According to TASK on r²SCAN geometries, SiGe (F-43m) with Tl replacing 3.12% of the Si atoms (7.3×10²⁰ cm⁻³) (ordered alloy, periodic array of neutral dopants, at the undoped r2SCAN lattice, no spin-orbit coupling) (remark: not checked against measurements) has a Fermi energy below the valence band edge for jellium doping of the pure host to the same hole density of 0.329 eV.

At the r²SCAN+rVV10//rev-vdW-DF2 level, AlCpCl adsorbed on Al/Ir-terminated IrAl(110) (remark: the same calculation in rev-vdW-DF2 missed its lab check) shows a formation energy relative to Al(s), CH$_4$(g), HCl(g) and H$_2$(g) of 1.78 eV.

At the transition-state theory on HSE06-D3(BJ)//r²SCAN+rVV10 level, the reaction O-H* + AlMe3 → O-AlMe2* + CH4 (AlMe3 = trimethylaluminium) on Cu$_2$O(100) slab with 5.6 bridge-bonded OH per nm² (native Cu oxide model) (1.43 nm² cell, gas at 10 Pa) (remark: r2SCAN+rVV10 missed its lab check on sticking probabilities) shows a log₁₀ of the net reaction rate per surface site (s⁻¹) at 150 °C, side reactions ignored of 4.5, a log₁₀ of the net reaction rate per surface site (s⁻¹) at 250 °C, side reactions ignored of 4.4, a log₁₀ of the net reaction rate per surface site (s⁻¹) at 350 °C, side reactions ignored of 4.4 and a log₁₀ of the net reaction rate per surface site (s⁻¹) at 450 °C, side reactions ignored of 4.4.

At the r²SCAN+rVV10 level, a C atom (bonded to O and Co, and to 3 Mo of the surface; one of 2 alike) of intact adsorbed CoCp(CO)2 on pristine molybdenum (110) substrate (coverage 0.89 per nm²) shows a d(C–O) of 1.34 Å, a d(C–Co) of 1.91 Å, a smallest r(C–Mo) to a substrate atom of 2.09 Å, a longest C–Mo bond length to the surface of 2.33 Å and a z coordinate relative to the highest non-hydrogen atom of the slab without adsorbate of 1.3 Å.

According to PBEsol ΔSCF on r²SCAN+rVV10 geometries, a C atom (in C5H5N; bonded to H and 2 C; one of 3 alike) of reacted pyridine (inserted into a surface Si-Si bond) on Si(100)-(2×1), with one F on each dimer atom (coverage 0.85 per nm²) (remark: not checked against measurements; other products may be lower) has a core-level C 1s binding-energy shift (relative to C bonded to H and 2 C in gaseous pyridine, 1.39 and 1.39 Å from its heavy neighbours) of -0.91 eV.

At the HSE06 hybrid DFT level, Al replacing Si in zircon-type hafnium orthosilicate (charge +1, spin 1, about C2 symmetry, nucleus: Al with 4 O at 1.68 to 1.79 Å, part of the defect, 1.79 Å from the atom with the most spin) (remark: a lower, rearranged state exists; the isotropic part lacks core polarization) shows an isotropic ²⁷Al HFCC of -22.3 MHz and a ²⁷Al anisotropic hyperfine constant b (A∥ = a + 2b) of 0.84 MHz.

According to CCSD(T)//ωB97X-D3(BJ), the gas-phase DI channel e⁻ + MoCl$_3$(NH$_2$) → 2e⁻ + MoCl$_2$(NH$_2$)⁺ + Cl (remark: not checked against measurements) has an E$_{th}$ (thermochemical, 0 K) of 11.59 eV.

According to r²SCAN-D4//ωB97X-D3(BJ), the gas-phase dissociative ionization e⁻ + Al(allyl)2 → Al(allyl)⁺ (rearranged) + allyl + 2 e⁻ (remark: not checked against measurements) has an E$_{th}$ (thermochemical, 0 K) of 8.82 eV.